First-principles data

| Formula | Symmetry | Theory | Result |
|---|---|---|---|
| Bi2CuKS4 | Cmc21 | r2SCAN | m*_DOS (electrons) 0.60 m₀; N_C (300 K) 1.2e+19 per cm³; splitting between the lowest and second-lowest conduction bands 0.00 eV; hole mass 1.3 m₀; m*_DOS,h 4.6 m₀; 300 K effective density of valence-band states N_V 2.5e+20 per cm³ |
| Tl3AgI5 | P-62c | r2SCAN+rVV10 | m*_DOS (electrons) 4.3 m₀; N_C (300 K) 2.3e+20 per cm³; splitting between the lowest and second-lowest conduction bands 0.00 eV; hole mass 1.3 m₀; m*_DOS,h 2.0 m₀; 300 K effective density of valence-band states N_V 6.9e+19 per cm³ |
| F6MnRa2 | P-3m1 | r2SCAN+U | m*_DOS (electrons) 0.40 m₀; N_C (300 K) 6.4e+18 per cm³; E(next same-spin CB) − E(lowest CB) 0.84 eV; hole mass 16 m₀; m*_DOS,h 19 m₀; 300 K effective density of valence-band states N_V 2e+21 per cm³ |
| KLiNp2Cl8 | P-1 | r2SCAN+rVV10 | m*_DOS (electrons) 17 m₀; N_C (300 K) 1.7e+21 per cm³; E(next same-spin CB) − E(lowest CB) 0.00 eV; absolute energy difference between the majority- and minority-spin conduction band edges 0.79 eV; hole mass 7.7 m₀; m*_DOS,h 5.6 m₀ |
| HK3Se | Pm-3m | r2SCAN+rVV10 | m*_DOS (electrons) 0.48 m₀; N_C (300 K) 8.3e+18 per cm³; splitting between the lowest and second-lowest conduction bands 0.62 eV; hole mass 1.8 m₀; m*_DOS,h 4.8 m₀; 300 K effective density of valence-band states N_V 2.6e+20 per cm³ |
| strontium cerium oxide | Pnma | r2SCAN | m*_DOS (electrons) 45 m₀; N_C (300 K) 7.5e+21 per cm³; splitting between the lowest and second-lowest conduction bands 0.00 eV; hole mass 3.4 m₀; m*_DOS,h 5.2 m₀; 300 K effective density of valence-band states N_V 3e+20 per cm³ |
| ilmenite-type TlSbO3 | R-3 | r2SCAN+rVV10 | m*_DOS (electrons) 4.2 m₀; N_C (300 K) 2.1e+20 per cm³; splitting between the lowest and second-lowest conduction bands 1.48 eV; hole mass 0.87 m₀; m*_DOS,h 0.86 m₀; 300 K effective density of valence-band states N_V 2e+19 per cm³ |
| Ba3HfTa4O15 | Pc | r2SCAN | m*_DOS (electrons) 2.8 m₀; N_C (300 K) 1.1e+20 per cm³; splitting between the lowest and second-lowest conduction bands 0.00 eV; hole mass 3.7 m₀; m*_DOS,h 7.5 m₀; 300 K effective density of valence-band states N_V 5.1e+20 per cm³ |
| CsH2 | C2/m | r2SCAN | m*_DOS (electrons) 2.6 m₀; N_C (300 K) 1.1e+20 per cm³; splitting between the lowest and second-lowest conduction bands 1.07 eV; hole mass 1.7 m₀; m*_DOS,h 3.1 m₀; 300 K effective density of valence-band states N_V 1.4e+20 per cm³ |
| C11H12ClN3O | P-1 | r2SCAN+rVV10 | m*_DOS (electrons) 4.0 m₀; N_C (300 K) 2e+20 per cm³; splitting between the lowest and second-lowest conduction bands 0.32 eV; hole mass 11 m₀; m*_DOS,h 11 m₀; 300 K effective density of valence-band states N_V 9e+20 per cm³ |
| AmBr6Li2 | P-31m | r2SCAN+rVV10 | m*_DOS (electrons) 8.7 m₀; N_C (300 K) 6.4e+20 per cm³; E(next same-spin CB) − E(lowest CB) 0.00 eV; hole mass 2.0 m₀; m*_DOS,h 3.7 m₀; 300 K effective density of valence-band states N_V 1.8e+20 per cm³ |
| Ba2Ge2MgO7 | P-421m | r2SCAN | m*_DOS (electrons) 0.42 m₀; N_C (300 K) 6.8e+18 per cm³; splitting between the lowest and second-lowest conduction bands 1.78 eV; hole mass 11 m₀; m*_DOS,h 17 m₀; 300 K effective density of valence-band states N_V 1.8e+21 per cm³ |
| Cs2HgPb | Cmcm | r2SCAN | m*_DOS (electrons) 0.93 m₀; N_C (300 K) 2.3e+19 per cm³; splitting between the lowest and second-lowest conduction bands 0.09 eV; hole mass 1.2 m₀; m*_DOS,h 1.4 m₀; 300 K effective density of valence-band states N_V 4.3e+19 per cm³ |
| Ag2AsRbSe4 | I222 | r2SCAN+rVV10 | m*_DOS (electrons) 0.68 m₀; N_C (300 K) 1.4e+19 per cm³; splitting between the lowest and second-lowest conduction bands 1.80 eV; hole mass 0.40 m₀; m*_DOS,h 0.39 m₀; 300 K effective density of valence-band states N_V 6.2e+18 per cm³ |
| NaCrV2O7 | C2 | r2SCAN+U | m*_DOS (electrons) 7.9 m₀; N_C (300 K) 5.6e+20 per cm³; E(next same-spin CB) − E(lowest CB) 0.06 eV; hole mass 6.2 m₀; m*_DOS,h 6.0 m₀; 300 K effective density of valence-band states N_V 3.7e+20 per cm³ |
| BaAl2(CO3)2(OH)4·3H2O | P-1 | r2SCAN+rVV10 | m*_DOS (electrons) 0.70 m₀; N_C (300 K) 1.5e+19 per cm³; splitting between the lowest and second-lowest conduction bands 0.54 eV; hole mass 10 m₀; m*_DOS,h 9.2 m₀; 300 K effective density of valence-band states N_V 7e+20 per cm³ |
| InK2P2S7 | C2/m | r2SCAN+rVV10 | m*_DOS (electrons) 2.4 m₀; N_C (300 K) 9.4e+19 per cm³; splitting between the lowest and second-lowest conduction bands 0.31 eV; hole mass 3.1 m₀; m*_DOS,h 5.0 m₀; 300 K effective density of valence-band states N_V 2.8e+20 per cm³ |
| HfO6PtSr2 | P21/c | r2SCAN | m*_DOS (electrons) 2.4 m₀; N_C (300 K) 9.3e+19 per cm³; splitting between the lowest and second-lowest conduction bands 0.00 eV; hole mass 3.0 m₀; m*_DOS,h 6.7 m₀; 300 K effective density of valence-band states N_V 4.3e+20 per cm³ |
| AgInO8Se2 | R-3 | r2SCAN | m*_DOS (electrons) 0.38 m₀; N_C (300 K) 5.9e+18 per cm³; splitting between the lowest and second-lowest conduction bands 2.35 eV; hole mass 4.4 m₀; m*_DOS,h 14 m₀; 300 K effective density of valence-band states N_V 1.3e+21 per cm³ |
| Cl6CsCuZn2 | C2/c | r2SCAN+rVV10 | m*_DOS (electrons) 0.50 m₀; N_C (300 K) 8.8e+18 per cm³; splitting between the lowest and second-lowest conduction bands 1.08 eV; hole mass 27 m₀; m*_DOS,h 12 m₀; 300 K effective density of valence-band states N_V 1.1e+21 per cm³ |
| AgF6Pb | P-1 | r2SCAN | m*_DOS (electrons) 20 m₀; N_C (300 K) 2.2e+21 per cm³; E(next same-spin CB) − E(lowest CB) 0.86 eV; hole mass 3.3 m₀; m*_DOS,h 3.2 m₀; 300 K effective density of valence-band states N_V 1.4e+20 per cm³ |
| Cu2GaGdO7Sr2 | Ima2 | r2SCAN | m*_DOS (electrons) 2.1 m₀; N_C (300 K) 7.4e+19 per cm³; E(next same-spin CB) − E(lowest CB) 0.00 eV; hole mass 0.61 m₀; m*_DOS,h 2.3 m₀; 300 K effective density of valence-band states N_V 8.6e+19 per cm³ |
| La3O8PbV | Cmcm | r2SCAN | m*_DOS (electrons) 6.9 m₀; N_C (300 K) 4.6e+20 per cm³; splitting between the lowest and second-lowest conduction bands 0.00 eV; hole mass 4.1 m₀; m*_DOS,h 8.6 m₀; 300 K effective density of valence-band states N_V 6.3e+20 per cm³ |
| Ag2BaSe2SiTe2 | C2 | r2SCAN+rVV10 | m*_DOS (electrons) 0.43 m₀; N_C (300 K) 7.1e+18 per cm³; splitting between the lowest and second-lowest conduction bands 1.51 eV; hole mass 0.32 m₀; m*_DOS,h 0.33 m₀; 300 K effective density of valence-band states N_V 4.8e+18 per cm³ |